First-principles data

hydroxylated monoclinic ZrO2(-111), with 4.5 bridging OH per nm², Co atom (bonded to 5 C and Co; one of 2 alike) of intact adsorbed dicobalt hexacarbonyl tert-butylacetylene, coverage 0.75 per nm²
functional: r²SCAN on r²SCAN+rVV10 geometries
remark: at best metastable, as a reacted form is lower
ground-state Bader charge of Co: 0.55 e
initial-state Co 2p3/2 CLS range over like atoms (max − min): 0.15 eV